Computed values

Compound; Symmetry; System; Method; Remark; Result
a-InGaZnO (In:Ga:Zn = 1:4:1); -; "O atom (bonded to 1 In and 2 Ga; 3.24 Å from the defect) at an O vacancy (charge 0; the missing O was bonded to 2 Ga and 1 Zn; nearest metals Ga at 1.5 Å, Ga at 1.6 Å, Zn at 2.2 Å, Zn at 3.6 Å and Zn at 3.6 Å)"; LAK on r²SCAN geometries; "such values missed their lab check; a learned potential made the glass"; ¹⁷O quadrupole coupling C_Q (eQV_zz/h) 5.39 MHz
amorphous In2O3; -; O atom (bonded to 3 In at 2.09 to 2.19 Å), pristine, quenched model 5; r²SCAN; "such values missed their lab check; a learned potential made the glass"; "¹⁷O quadrupole coupling C_Q (eQV_zz/h) 4.68 MHz; electric field gradient asymmetry parameter 0.15"
4H-SiC; -; vanadium incorporated on the Si sublattice complexed with an interstitial F atom, 4H structure, charge state +2, at the silicon site coordinated by 4 carbon atoms at 1.88 to 1.89 Å; r²SCAN; -; "average Bader charge of 3 C atoms 2.0 Å from the defect center -2.28 e; Bader atomic charge at a single C site (distance to defect centre: 2.4 Å) -1.50 e; Bader atomic charge at a single C site (distance to defect centre: 3.0 Å) -2.52 e; average Bader charge of 2 Si atoms 3.0 Å from the defect center 2.74 e; average Bader charge of 3 Si atoms 3.2 Å from the defect center 2.70 e; average Bader charge of 3 Si atoms 3.3 Å from the defect center 2.75 e"
the reaction CH2C(O)CC(CH)O* → CH2C(O)CCO* + CH* on Ir(211) precovered with 3.7 O per nm²; -; 1.09 nm² cell; RPBE//rev-vdW-DF2; not checked against measurements; Δ_rE for separately adsorbed species -0.48 eV
tetragonal HfSiO4; I41/amd; Pt_Si; DD-RSH-CAM; -; "upper limit of the stable charge-state range 2 e; lowest stable defect charge state -4 e"
alpha-Al2O3; R-3c; Mn on Al's site, charge -1, spin 5/2, about C3 symmetry, nucleus: Al with 6 O at 1.90 to 1.93 Å, 2.76 Å from the atom with the most spin; DD-PBE0 on HSE06 geometries; -; "e²qQ/h of ²⁷Al 1.25 MHz; site spin magnetisation (Voronoi-cell integration) -0.001 electrons"
uncovered (110) surface of SnO2 with the rutile structure; -; ordered monolayer of the carboxylic acid C12H24O3 (R-COOH → RCOO* + H*, R = 11-hydroxyundecyl, H* on a surface anion); r²SCAN+rVV10 on rev-vdW-DF2 geometries; "not checked against measurements; sensitive to the slab's thickness; a small difference, which magnifies errors; at one density or more, not every molecule is bonded to the surface; at one density or more, protons moved, so the layer isn't quite the equation's product"; grafting energy per additional molecule between grafting densities of 3.11 and 4.66 nm⁻² (negative = favourable) -2.0 eV
clean Mo(110); -; "band of the bend of CH bonded to two C and two Mo (mixed with the bend of CH bonded to two C and Mo; C-C stretch of CH bonded to two C and Mo; the 4th highest in wavenumber of 7 such; 2 modes per cell) at the reacting site before the step C5H5* + H* → CpH (earlier: CpH dissociates at a bond to H), supercell cross-section 1.1 nm²"; rev-vdW-DF2; such values missed their lab check in r2SCAN+rVV10; intensity-weighted ⟨ν̃_harm⟩ 1006 cm-1
monoclinic ZrO2; P21/c; interstitial C, net spin 0 μB at charge 0 and 1 μB at charge -1, in a metastable form at charge 0; r²SCAN; "one charge is never the lowest (negative U); the host also self-traps holes; such values missed their lab check"; spectral width of the emission at T = 0 K (h⁺ capture, initial q = -1) 0.57 eV
gas-phase dissociative ionization e⁻ + ZnMe(SiCl3) → ZnMe⁺ + SiCl3 + 2 e⁻; -; -; CCSD(T)//ωB97X-D3(BJ); not checked against measurements; 0 K thermochemical threshold energy 10.43 eV
clean Ru(0001); -; O atom (bonded to C and Ti) of intact adsorbed Ti(OiPr)4, surface concentration Γ = 0.63 nm⁻²; r²SCAN ΔSCF on r²SCAN+rVV10 geometries; "not checked against measurements; a charge-transfer final state, so the main line may lie higher"; "core-level O 1s binding-energy shift (relative to O bonded to C and Ti in gaseous Ti(OiPr)4, after adding the adsorbate-free surface's work function) 0.07 eV; final-state (screening) part of the O 1s shift (relative to O bonded to C and Ti in gaseous Ti(OiPr)4, after adding the adsorbate-free surface's work function) -1.96 eV"
rhombohedral InGaZnO4 (R3m) with B substituting for 11.1% of the In (1.4×10²¹ dopants per cm³); -; Ga/Zn layer-ordered crystal, periodic neutral dopants on C_s sites, pristine r2SCAN cell, no SOC; TASK on r²SCAN geometries; not checked against measurements; theoretical forbidden energy gap of the dopant-free host 2.672 eV